When orthorhombic PbCsBr3 (Pnma) is calculated with DFT (r2SCAN), the maximum distance from Pb to its first-shell neighbors is 3.237 angstrom.

When Pb4H6Cl10Si4 (P-1) is calculated with r2SCAN+D3(BJ), the maximum distance from Pb to its first-shell neighbors is 1.775 angstrom.